First-principles data

rev-vdW-DF2 run on SiH3 on Si-terminated Mo3Si(110) with a preadsorbed CH3 density of 7.4 × 10¹⁴ cm⁻², slab cell with a surface area of 1.35 nm² (remark: the layer rearranges into a lower form than its reference) finished: shortest interfacial Si–Mo bond, adsorbate Si to surface Mo = 2.43 Å, shortest adsorbate-surface Si-Si bond length = 2.56 Å, shortest interfacial H–Mo bond, adsorbate H to surface Mo = 1.79 Å, longest intra-adsorbate Si-H bond length = 1.77 Å
rev-vdW-DF2 run on reaction Ru(cymene)(tmm)* → Ru(cyclo[C(C(CH3)2)CHCHC(CH3)CHCH])(tmm)* + H* on Ru(0001) precovered with 7.5 CO per nm², 1.59 nm² cell, cymene: p-cymene, tmm: trimethylenemethane (remark: the barrier may be far too high, as the path may not begin at the reactant's lowest pose) finished: transition-state C–H bond length for the bond being broken = 1.60 Å, absolute value of the transition-state imaginary frequency, frozen slab = 936 cm⁻¹, q_Bader(ads) at the TS = 0.26 e, ΔZPE‡ (forward) = -0.17 eV
HSE06 run on H interstitial in amorphous Sn-Zn-O (Sn:Zn = 1:2), site-averaged (remark: a learned potential made the glass; not checked against measurements; some of its traps are shallow in r2SCAN, and may ionise in a larger cell) finished: energy change from the hydride to a hydroxyl with two neighboring trapped electrons at charge -1 = -0.70 eV
HSE06 run on 4H-SiC (P63mc), vacancy of Si next to interstitial H, on the hexagonal site of Si, net spin 2 μB at charge -1 and 1 μB at charge -2, in a metastable form at charge -2 (remark: the spin is unsure; such barriers missed their lab check, and real ones can be far lower) finished: Marcus barrier for electron capture in charge state -1 = 0.16 eV
r²SCAN-D4/SMD//B3LYP-D4 run on aqueous oxidation of the Si-H bond of Si(OSiH3)(SiH3)2-H (a cluster model of silicon's native oxide) by peracetic acid with HF, microsolvated by 3 additional waters, 1 M etchant with its components preassociated, oxidation via a stepwise route (remark: this method missed its lab check) finished: Gibbs energy of activation at 25 °C taken as the largest increase from the reactants or any preceding minimum = 68.3 kJ mol⁻¹, lg(k/s⁻¹) per bond from Eyring theory at 25 °C and c(preassociated etchant) = 1 mol/L = 0.8
rev-vdW-DF2 run on Al(Me-amd)(CH3)2 adsorbed on Al/Cu-terminated η2-CuAl(001) (axes b < c < a), Me-amd: N,N'-dimethylacetamidinate finished: shortest interfacial N–Al bond, adsorbate N to surface Al = 2.00 Å, shortest interfacial C–Al bond, adsorbate C to surface Al = 2.07 Å, longest intra-adsorbate Al-C bond length = 2.49 Å, r(Al–N) within the adsorbate = 1.99 Å, longest intra-adsorbate C-N bond length = 1.56 Å, intra-adsorbate C–C bond length = 1.53 Å
LAK on r²SCAN geometries run on amorphous In-Zn oxide (In:Zn = 1:5), Zn atom (bonded to 4 O; 3.58 Å from the defect) at interstitial H (charge -1; as H on metal; nearest metals Zn at 1.7 Å, In at 1.9 Å, In at 2.8 Å, Zn at 2.8 Å and Zn at 2.9 Å) (remark: such values missed their lab check; a learned potential made the glass; usually not the lowest form at this charge) finished: nuclear quadrupole coupling constant C_Q of ⁶⁷Zn = 12.9 MHz
r²SCAN+rVV10 run on β-Si3N4(0001) (NH2: 6.0 nm⁻², NH: 6.0 nm⁻²), etch step (*N)2SiF2 + HCl(g) + H2O(g) → (*N)SiClF2 + *NH + H2O(g) (HCl breaking the Si-N back bond, with H2O as the proton's relay; once the site has reacted with 1 HF; the site also has a dative bond to *NH2), A_cell = 1.50 nm² (remark: not checked against measurements) finished: ΣE(isolated products) − ΣE(isolated reactants) = -0.10 eV